Within PBEsol, MoNiCu (P-6m2, #187) is found to have a Debye temperature ΘD from the average sound velocity of 482.4 K. a (001)-oriented Hf₂NbC₃ surface (I4/mmm, #139) (film thickness 20.4 Å) was studied in HSE06, where its average DOS within approximately ±0.2 eV of the Fermi level equals 0.153 states/eV per atom.